{"compound": "amorphous InGaZnO4", "system": "O atom (bonded to 2 In, 1 Ga and 1 Zn; 2.50 Å from the defect) at an O vacancy holding two H (charge 0; as two H on metals; the missing O was bonded to 2 In, 1 Ga and 1 Zn; nearest metals Ga at 2.1 Å, In at 2.2 Å, Zn at 2.3 Å, In at 2.5 Å and Zn at 3.2 Å)", "method": "DFT (r2SCAN)", "remark": "such values missed their lab check; a learned potential made the glass", "¹⁷O quadrupolar coupling constant C_Q [MHz]": -0.94, "η (EFG)": 0.36}